Calculated properties

Compound  System  Theory  Remark  Result
hydroxylated α-cristobalite SiO2(101) (single silanols, 4.9 OH/nm²)  band of the C-H stretch of CH3 bonded to Mo (one mode per cell) at the reacting site after the step O-MoCl4* + AlMe3 → O-MoMeCl3* + AlMe2Cl (earlier: MoCl5 binds at O-H and loses Cl as HCl), cell area 1.6 nm²  r2SCAN+rVV10  the product may have lower forms  average interatomic distance in the bonds that stretch 1.092 Å; Cartesian force constant of the bonded pair projected onto the bond axis 30.7 eV/Å²
AlN(10-10), with one OH on each top Al and one H on each top N  band of the antisymmetric Al-N stretch of NH bonded to three Al (one mode per cell) at the reacting site before the step O-H* + HfCl4 → O-HfCl3* + HCl, 0.9 nm² cell  PBEsol  -  average interatomic distance in the bonds that stretch 1.897 Å
hydroxylated (0001) face of La2O3 in the hexagonal phase with an areal density of 10.0 OH per nm²  band of the O-H stretch of weakly hydrogen-bonded OH bonded to Hf and two La (one mode per cell) at the reacting site after the step O-HfCl3* + H2O → O-HfCl2(OH)* + HCl (earlier: HfCl4 binds at O-H and loses Cl as HCl), cell area 1.2 nm²  rev-vdW-DF2  one of several forms of this termination; the product may have lower forms  average interatomic distance in the bonds that stretch 0.979 Å
β-Si3N4(0001) (NH2: 6.0 nm⁻², NH: 6.0 nm⁻²)  band of the antisymmetric Si-N stretch of NH2 bonded to two Si (one mode per cell) at the reacting site before the step N-MoF5* + N2H4 → N-MoF4(NHNH2)* + HF (earlier: MoF6 binds at N-H and loses F as HF; one surface proton had also moved), cell area 1.5 nm²  r2SCAN+rVV10  -  average interatomic distance in the bonds that stretch 1.825 Å; Cartesian force constant of the bonded pair projected onto the bond axis 9.7 eV/Å²
amorphous InGaZnO4 with a surface OH density of 6.9 nm⁻²  band of the antisymmetric C-H stretch of CH3 bonded to Sn (6 modes per cell) at the reacting site before the step O-SnMe3* + H2O → O-SnMe2(OH)* + CH4 (earlier: SnMe4 binds at O-H and loses Me as CH4), cell area 1.2 nm²  r2SCAN+rVV10  one small patch, and a learned potential made the glass  average interatomic distance in the bonds that stretch 1.091 Å; Cartesian force constant of the bonded pair projected onto the bond axis 30.9 eV/Å²
pristine Cu(100)  band of the antisymmetric Si-C stretch of CH3 bonded to Si (mixed with the rock of CH3 bonded to Si; 2 modes per cell) at the reacting site after the step SiMe3(NMe2) → SiMe3* + NMe2*, cell area 1.0 nm²  r2SCAN+rVV10  the product may have lower forms  average interatomic distance in the bonds that stretch 1.898 Å; Cartesian force constant of the bonded pair projected onto the bond axis 12.2 eV/Å²; portion of the band attributable to the stated motion 75 %
pristine Mo(110)  band of the symmetric Mo-F stretch of F bonded to three Mo (one mode per cell) at the reacting site before the step F* + SiMe3* → SiMe3F (earlier: SiMe3F dissociates at its bond to F), cell area 1.1 nm²  PBEsol  -  average interatomic distance in the bonds that stretch 2.175 Å
hydroxylated α-Al2O3(0001), with 15.3 bridging OH per nm²  band of the symmetric C-H stretch of CH2 bonded to two C (one mode per cell) at the reacting site after the step O-H* + Ru(EtCp)2 → O-Ru(EtCp)* + EtCpH, 1.4 nm² cell  rev-vdW-DF2  the product may have lower forms  average interatomic distance in the bonds that stretch 1.108 Å
clean Si0.25Ge0.75(001)-2×1  band of the Si-H stretch of SiH bonded to two Ge and Si (one mode per cell) at the reacting site after the step PH3(g) → PH2* + H* (at the two atoms of one dimer (bare Si and bare Si)), cell area 2.5 nm²  PBEsol  the product may have lower forms  average interatomic distance in the bonds that stretch 1.507 Å
Ru(0001), with a quarter layer of O in hcp hollows (2×2)  band of the antisymmetric N-C stretch of CH3 bonded to N (mixed with the rock of CH3 bonded to N; the higher in wavenumber of 2 such; 2 modes per cell) at the reacting site after the step Hf(NMe2)4 → Hf(NMe2)3* + NMe2*, 1.0 nm² cell  rev-vdW-DF2  the product may have lower forms  average interatomic distance in the bonds that stretch 1.455 Å
pristine W(110)  band of the C-C stretch of CH bonded to two C and Ru (the lower in wavenumber of 2 such; one mode per cell) at the reacting site after the step RuCp2 → Ru(C5H5)* + C5H5*, cell area 1.1 nm²  PBEsol  the product may have lower forms  average interatomic distance in the bonds that stretch 1.427 Å
bare Al(111)  band of the C-O stretch of CO bonded to Ru (the lower in wavenumber of 2 such; one mode per cell) at the reacting site after the step Ru(dmbd)(CO)3 → Ru(dmbd)(CO)2* + CO* (dmbd = 2,3-dimethylbutadiene), 1.1 nm² cell  rev-vdW-DF2  the product may have lower forms  average interatomic distance in the bonds that stretch 1.167 Å